ωB97X-D3(BJ) run on Al(CH₃)₃···SiH(OSiH₃)₃ reactant complex on the gas-phase pathway to AlH(CH₃)₂ + Si(CH₃)(OSiH₃)₃, singlet; second reactant: a molecular model of a hydride; surface modeled: silica finished: Si-C internuclear distance for the bond formed in going from reactants to products = 3.27 Å, Mayer bond order of the new Si–C bond made by the reaction = 0.07